Q: What does r²SCAN give for ScTi3Sb2 (I4mm)?
A: The mean atomic volume is 20.1 Å^3/atom.

Q: What does r²SCAN give for Mo2Ni5Ir2 (P-1)?
A: The mean interband ε″ (800–2500 nm) is 74.

Task: estimate the r²SCAN result for ScHf2Ni4Si4 (Immm).
Answer: optical dielectric constant (real part, 633 nm) 5.4 and imaginary part of the dielectric constant at a wavelength of 633 nm 20

Task: estimate the r²SCAN result for GdBi2O4Cl (P4/mmm).
Answer: electric field gradient V_zz at Gd -7.24 ×10²¹ V/m², EFG asymmetry parameter η at the Gd site 0.00, magnitude of C_Q(Gd) 222 MHz, highest Gd NQR frequency 111 MHz, electric field gradient V_zz at Bi -24.0 ×10²¹ V/m² and EFG asymmetry parameter η at the Bi site 0.00

Task: estimate the r²SCAN result for Rb3TlCu2F9 (P-3m1).
Answer: density of states at the Fermi level with spin-orbit coupling 0.13 per eV per atom

Q: What does r²SCAN give for SrLa8Ir4 (C2/m)?
A: The calculated band gap is 0.00 eV.

Task: estimate the r²SCAN+U shifted to the HSE06 gap result for K3NaFe2O8 (P-3m1).
Answer: refractive index in the long-wavelength limit 1.92, ion-clamped dielectric constant 3.68, refractive index at 589 nm 2.01, birefringence Δn at long wavelengths 0.067, Δn at 589 nm 0.075 and Abbe's number 13

Q: What does r²SCAN give for the 119Sn Mössbauer resonance in Sr3Au9Sn2 (Immm)?
A: The Sn isomer shift relative to CaSnO3 or SnO2 is 2.23 mm/s, the ΔE_Q(Sn) is 0.77 mm/s, the electric field gradient V_zz at Sn is -8.79 ×10²¹ V/m² and the EFG asymmetry parameter η at the Sn site is 0.62.